[Nb(C6H4O2)(C6H5O2)(OH)2(H2O)]⁰(aq), octahedral, singlet, ligand bound by 3 phenolic O, protonated at phenolic O; ligand, in any protonation state: catecholate by B3LYP-D4/C-PCM with 12 explicit outer waters -> mean bond length from Nb to the ligand's phenolic O 2.005 Å, mean Nb–O(hydroxido) bond length 1.903 Å, average Nb–Ow bond distance 2.251 Å, number of hydrogen bonds accepted from the solute by outer-shell water molecules 4, number of H-bonds accepted by the solute from the outer waters 4